Calculated properties

crystal, symmetry, functional, net magnetic moment [μB per atom]
Sb3Sn4, "C2/m, #12", r2SCAN+rVV10, 0.00
La2Mg, "I4/mmm, #139", r²SCAN, 0.26